Compound & Symmetry & System & Functional & Remark & ¹⁷⁷Hf Fermi contact hyperfine interaction [MHz] & ¹⁷⁷Hf anisotropic hyperfine parameter b (A∥ = a + 2b) [MHz] \\
\hline
monoclinic HfO2 & P21/c & In on Hf's site next to N on O's site, charge +1, spin 1/2, on the O site with 3 Hf at a mean 2.08 Å, about C1 symmetry, nucleus: Hf with 7 O at 2.05 to 2.27 Å, 3.08 Å from the atom with the most spin & DD-PBE0 on HSE06 geometries & the isotropic part lacks core polarization & 16.8 & 1.54 \\